Calculated properties

According to HSE06 on r2SCAN geometries, an O atom (bonded to 1 Ga and 2 Zn; 2.67 Å from the defect) at an O vacancy (charge 0; the missing O was bonded to 1 In and 3 Zn; nearest metals Zn at 1.8 Å, In at 1.9 Å, Zn at 2.3 Å and Zn at 2.7 Å) in InGaZnO4 (amorphous, low density, 5.24 g/cm³) (remark: such values missed their lab check; a learned potential made the glass) has a ¹⁷O quadrupolar coupling constant C_Q of 5.45 MHz.

At the HSE06 level, the C–Sn complex (C(O)–Sn(Si)) in α-quartz SiO2 (charge +1, spin 1/2, about C1 symmetry, nucleus: O with 2 Si at 1.62 Å, 3.04 Å from the atom with the most spin) (remark: this charge is never the stable one) shows an isotropic ¹⁷O hyperfine constant A_iso of -9.48 MHz, a ¹⁷O anisotropic hfi parameter (A∥ − a)/2 of -1.08 MHz, a ¹⁷O quadrupole coupling constant of -6.15 MHz, an asymmetry parameter η of 0.07, an atomic spin population (Voronoi partitioning) of 0.006 electrons and an integrated s spin density inside the atomic PAW sphere of 0.001 electrons.

According to r2SCAN+rVV10, a surface Ru atom (bonded to 9 Ru, and to O of the adsorbate; level with the adsorbate-free surface's top heavy atom; one of 5 alike) beside reacted MeSO3H (split into CH3O2S (on Ru) and OH (on Ru)) on clean Ru(0001) surface (coverage 0.99 per nm²) (remark: other products may be lower) has a shortest Ru–Ru bond length of 2.58 angstrom, a maximum Ru–Ru bond length of 2.74 angstrom and a surface–adsorbate Ru–O bond length of 2.17 angstrom.